rhombohedral Al2TaTi4C3 (R3m, #160), B on the C site (site 3 of 3), on 1 of 12 sublattice sites | hybrid DFT (HSE06) | density of states within about 0.4 eV of the Fermi level 0.269 states/eV per atom
orthorhombic Pt3Ni2Ru (Amm2, #38) | hybrid DFT (HSE06) (remark: doubtful: it includes the strain energy of another functional's geometry) | energy of formation -0.2 eV per atom
CaBe2Ge2-type Ni2CeAs2 (100) surface, 4.2 Å slab | DFT (PBEsol) | density of states within about 0.2 eV of the Fermi level 1.615 states/eV per atom
TaMoNiAl (F-43m), Re substituting for Mo, 12.5% Re | AM05 (remark: doubtful: the average over energy may be far from the value at the Fermi level itself, and can even change the other way) | density of states within about 0.4 eV of the Fermi level 0.651 states/eV per atom
tetragonal strontium oxyorthosilicate (P4/ncc, #130) | r2SCAN+D3(BJ) | computed widest gap near the Fermi level 4.746 eV | computed gap between filled and empty levels 4.746 eV
rhombohedral AlInPSb (R3m, #160) | DFT (r2SCAN) | lattice constant a 4.235 Å | lattice constant c 42.22 Å
orthorhombic PdSr2Ba (001) surface (Cmcm, #63), 20.7 Å slab | hybrid DFT (HSE06) (remark: doubtful: it includes the strain energy of another functional's geometry) | surface energy 0.3 J/m²
Ra2LaOsO6 (Fm-3m), neutral Ra vacancy, 30-atom cell | DFT (r2SCAN) (remark: not the ground state) | mean outward shift of the defect site's first shell of neighbours 0.079 Å | largest shift of a host atom 0.120 Å
monoclinic AlZnMg3 (110) surface (C2/m, #12), 8.3 Å slab | hybrid DFT (HSE06) | computed band gap 0.0 eV
orthorhombic Ni3RuSi8 (Fmmm, #69), neutral native Ni interstitial, simulation box of 24 atoms | MS-PBEl | density of states within about 0.4 eV of the Fermi level 0.221 states/eV per atom
triclinic In2Ba4Te3Se5 (P1, #1) | DFT (r2SCAN) (remark: doubtful: the cell and its end members may not have kept one structure) | energy of mixing from Ba2InTe4 and Ba2InSe4 in the P21/m structure 12.70 meV/atom
cubic SnRuVTi (F-43m, #216) | DFT-LDA | density of states within about 0.2 eV of the Fermi level 0.532 states/eV per atom | mean Fermi velocity 2.043 10⁵ m/s | spin polarisation near the Fermi level -16.91 % | largest spin moment on one atom 2.065 μB
orthorhombic Ge3Si3C4 (Imm2, #44) | DFT (PBEsol) (remark: doubtful: it relaxed to a cell whose proportions differ from the given one's by over 8%) | density of states within about 0.4 eV of the Fermi level 0.151 states/eV per atom
tetragonal Pd2Pt4Mg2B (101) surface (I4/mmm, #139), 4.6 Å slab | hybrid DFT (HSE06) | computed band gap 0.0 eV
monoclinic CuCo6 (001) surface (C2/m, #12), 22.0 Å slab | hybrid DFT (HSE06) | work function 4.1 eV
hexagonal Zn3AgCu2Sr3 (P-62c, #190) | DFT-LDA | computed band gap 0.0 eV
antifluorite magnesium methanide | DFT (r2SCAN) | energy of formation 0.1 eV per atom
tetragonal Cu2Ce2Mg (P4/mbm, #127), Ag on the Mg site, on 1 of 6 sublattice sites | MGGAC (remark: doubtful: the cells may be in different spin or electronic states, so their differences needn't come from the stated change) | net spin moment of the cell 13.75 μB | largest spin moment on one atom 1.040 μB
tetragonal Mn4YLaSi4 (P4/mmm, #123), neutral Mn-on-Si antisite defect (5-fold site), simulation box of 30 atoms | DFT (r2SCAN) (remark: doubtful) | density of states within about 0.4 eV of the Fermi level 0.643 states/eV per atom | spin polarisation near the Fermi level -27.61 % | net spin moment of the cell 23.75 μB | largest spin moment on one atom 3.521 μB
Ag12InAl3 (P4/mmm), neutral Al interstitial, 32-atom cell, from the pure elements | PET-OMAD-S (machine-learned potential) | defect formation energy 2.3 eV
tetragonal Pt2WTiSi4 (P4/mmm, #123), neutral Ti-on-Pt antisite defect (next to 2 Pt, 8 Si and 4 W), simulation box of 32 atoms | r2SCAN-L | density of states within about 0.4 eV of the Fermi level 0.555 states/eV per atom
Ba6Hf3ZrO14 (Amm2) | MACE-MPA-0 (machine-learned potential) | bulk modulus 125 GPa
monoclinic Pb2MgI6 (C2/m, #12) | HSE06+D3 | computed smallest direct gap 3.470 eV
Sc3ZrGe2C2 (P3m1), Mg substituting for Sc (site 1 of 3), 1 in 12 | SOGGA11 | density of states within about 0.4 eV of the Fermi level 0.300 states/eV per atom
YGaSe2 (R-3m), neutral Se-on-Ga antisite, 28-atom cell | DFT (r2SCAN) | net spin moment of the cell 3.001 μB
tetragonal Y2MgTe4 (I4_1/amd, #141), Cu on the Mg site, on 1 of 4 sublattice sites | DFT (PBEsol) | substitution energy 2.2 eV
Li2NiO2 (P-3m1) | hybrid DFT (HSE06) (remark: doubtful: two programs disagree under PBEsol) | computed band gap 4.9 eV
L11 PtCu (R-3m), Ti substituting for Cu, 1 in 16 | rev-vdW-DF2 | density of states within about 0.4 eV of the Fermi level 0.522 states/eV per atom
monoclinic TiZr2HfO8 (C2/m, #12), N on the O site (next to 1 Hf and 2 Zr), on 1 of 24 sublattice sites | DFT (r2SCAN) | net spin moment of the cell 1 μB | largest spin moment on one atom 0.679 μB
Mg2HgZnSe4 (I-42m), (100) surface, 14.8 Å film | HSEsol | ionization potential 6.1 eV
monoclinic CuRh5 (110) surface (C2/m, #12), 6.8 Å slab | BEEF-vdW | computed band gap 0.0 eV
tetragonal silver aluminium oxide (I-42d, #122), neutral native O interstitial, 32-atom host supercell, chemical potentials taken from the elemental phases | BLYP+D3 (remark: doubtful: it includes the strain energy of another functional's geometry) | defect formation energy 1.0 eV